We ran r2SCAN + T-matrix and Boltzmann transport on phosphorus on the nitrogen site in beta-trisilicon tetranitride (6h N site, q = -2, P off-site, no free-carrier scattering, 1×10²⁰ cm⁻³) (remark: this method missed its lab check on dopants that give free carriers; this method makes the pure crystal's conductivity far too high) and found that its mean inverse phonon lifetime at 2 THz from the defect mass difference alone is 0.051 ns⁻¹, its mean inverse phonon lifetime at 3 THz from the defect mass difference alone is 0.46 ns⁻¹, its mean inverse phonon lifetime at 4 THz from the defect mass difference alone is 1.2 ns⁻¹, its mean inverse phonon lifetime at 6 THz from the defect mass difference alone is 26 ns⁻¹, its mean inverse phonon lifetime at 8 THz from the defect mass difference alone is 36 ns⁻¹ and its mean inverse phonon lifetime at 12 THz from the defect mass difference alone is 28 ns⁻¹.